Simulation summary

We ran GFN1-xTB (tight binding) on a neutral W antisite on the Mo site (W_Mo) (site 2 of 2) in NbWMo2Se8 (Cm, no. 8) (supercell size: 24 atoms) and found that its D(E) averaged from about 0.4 eV below to about 0.4 eV above E_F is 0.468 states/eV per atom.
We ran rVV10 on a neutral vacancy on the Pt sublattice (V_Pt) (site 2 of 3) in ZrSnPt3Se10 (P3m1, no. 156) (supercell size: 45 atoms) and found that its D(E) averaged from about 0.4 eV below to about 0.4 eV above E_F is 0.359 states/eV per atom.
We ran DFT (r2SCAN) on a neutral Mg interstitial in BaMgAu (P31m) (27-atom cell) and found that its D(E) averaged from about 0.4 eV below to about 0.4 eV above E_F is 0.588 states/eV per atom.
We ran hybrid DFT (HSE06) on a neutral vacancy on the Al sublattice (V_Al) (site 2 of 2) in LaAg6Al6 (C2/m, no. 12) (supercell size: 26 atoms) and found that its D(E) averaged from about 0.4 eV below to about 0.4 eV above E_F is 0.281 states/eV per atom.
We ran DFT-PBEsol on Mg2Hf2SbAs (Cmcm) and found that its D(E) averaged from about 0.4 eV below to about 0.4 eV above E_F is 0.419 states/eV per atom, its Hill shear modulus is 40.89 GPa, its modulus of elasticity (Hill average) is 104.8 GPa, its ω_max(Γ) of the simulation cell is 281.2 1/cm, its energy relative to the composition-weighted average of MgHfSb and MgHfAs in their I4/mmm forms is 18.63 meV/atom and its VRH Poisson's ratio is 0.282.
When a neutral Ge-on-Te antisite (site 10 of 10) in Ge4Bi3InTe10 (Pm) (36-atom cell) is calculated with hybrid DFT (HSE06) (remark: doubtful: the average over energy may be far from the value at the Fermi level itself, and can even change the other way), the D(E) averaged from about 0.4 eV below to about 0.4 eV above E_F is 0.217 states/eV per atom.
When a neutral vacancy on the As sublattice (V_As) in YAsTe (P4/nmm, no. 129) (supercell size: 48 atoms) is calculated with r2SCAN+SOC, the D(E) averaged from about 0.4 eV below to about 0.4 eV above E_F is 0.316 states/eV per atom.
When a neutral Ba interstitial (Ba_i) in BaInTeO6 (P312, no. 149) (supercell size: 27 atoms) is calculated with hybrid DFT (HSE06), the D(E) averaged from about 0.4 eV below to about 0.4 eV above E_F is 0.512 states/eV per atom.
When a neutral vacancy on the Ta sublattice (V_Ta) in ZrTaSi (P4/nmm, no. 129) (supercell size: 24 atoms) is calculated with optPBE-vdW, the D(E) averaged from about 0.4 eV below to about 0.4 eV above E_F is 0.591 states/eV per atom.
We ran DFT-PBEsol on a neutral vacancy on the U sublattice (V_U) in U2AsN2 (P-3m1, no. 164) (supercell size: 30 atoms) and found that its D(E) averaged from about 0.4 eV below to about 0.4 eV above E_F is 1.516 states/eV per atom, its DOS spin polarization near E_F is 50.49 %, its total spin magnetic moment of the cell is 10.96 μ_B and its max. atomic spin moment m_s is 1.019 μ_B.
We ran hybrid DFT (HSE06) on an Al dopant on an In site (Al_In) in Ag5InSn (C2/c, no. 15) (1 in every 4 substituted) and found that its D(E) averaged from about 0.4 eV below to about 0.4 eV above E_F is 0.226 states/eV per atom.
When CoNi2Cu3Al6 (Cmmm, no. 65) is calculated with DFT-PBEsol, the D(E) averaged from about 0.4 eV below to about 0.4 eV above E_F is 0.328 states/eV per atom, the DOS spin polarization near E_F is -1.21 % and the max. atomic spin moment m_s is 0.115 μ_B.
When Sb substituting for P in WPO5 (C2/c) (1 in 4) is calculated with DFT-PBEsol, the D(E) averaged from about 0.4 eV below to about 0.4 eV above E_F is 0.326 states/eV per atom.
When a P dopant on a N site (P_N) in Y2InN (R-3m, no. 166) (1 in every 7 substituted) is calculated with DFT-PBEsol, the D(E) averaged from about 0.4 eV below to about 0.4 eV above E_F is 0.570 states/eV per atom.
We ran DFT (r2SCAN) on Fe2AlGe (P4/mmm, no. 123) and found that its D(E) averaged from about 0.4 eV below to about 0.4 eV above E_F is 0.759 states/eV per atom, its DOS spin polarization near E_F is -27.72 % and its max. atomic spin moment m_s is 0.162 μ_B.
When Au4Ag (I4/mmm, no. 139) is calculated with MS-PBEl, the D(E) averaged from about 0.4 eV below to about 0.4 eV above E_F is 0.254 states/eV per atom.
We ran DFT (LDA) on Sc2AgCd (Pmma, no. 51) and found that its D(E) averaged from about 0.4 eV below to about 0.4 eV above E_F is 1.047 states/eV per atom.
When an Ag dopant on a Ru site (Ag_Ru) in RuSn2 (I4/mcm, no. 140) (1 in every 8 substituted) is calculated with DFT-PBEsol, the D(E) averaged from about 0.4 eV below to about 0.4 eV above E_F is 0.545 states/eV per atom.
We ran HSE12s on a neutral vacancy on the Sn sublattice (V_Sn) in Ca2ZnSn (P4/mmm, no. 123) (supercell size: 32 atoms) and found that its D(E) averaged from about 0.4 eV below to about 0.4 eV above E_F is 0.393 states/eV per atom.
When PtInF6 (P-1, no. 2) is calculated with r2SCAN+D3(BJ) (remark: doubtful: the average over energy may be far from the value at the Fermi level itself, and can even change the other way), the D(E) averaged from about 0.4 eV below to about 0.4 eV above E_F is 0.338 states/eV per atom.
We ran SOGGA11 on a W dopant on a Ta site (W_Ta) in TiTa2Mo (Immm, no. 71) (1 in every 18 substituted) and found that its D(E) averaged from about 0.4 eV below to about 0.4 eV above E_F is 1.141 states/eV per atom.
When MgV2Ga4 (I4/mmm, no. 139) is calculated with DFT (r2SCAN), the D(E) averaged from about 0.4 eV below to about 0.4 eV above E_F is 0.500 states/eV per atom.
We ran r2SCAN+SOC on a neutral vacancy on the Ti sublattice (V_Ti) (site 3 of 4) in Ti4NbCN4 (R3m, no. 160) (supercell size: 40 atoms) and found that its D(E) averaged from about 0.4 eV below to about 0.4 eV above E_F is 0.351 states/eV per atom.
We ran hybrid DFT (HSE06) on a neutral Sr vacancy in SrCaNi4Sn2 (P-6m2) (32-atom cell) and found that its D(E) averaged from about 0.4 eV below to about 0.4 eV above E_F is 0.482 states/eV per atom.